Calculations on Hf2TiIr3Bi2Sb in I-4m2, #119 with r2SCAN meta-GGA yield an incompressibility of 157 GPa.
With r2SCAN meta-GGA, we obtain for BeB2CN4 in I-42m, #121 an incompressibility of 364 GPa.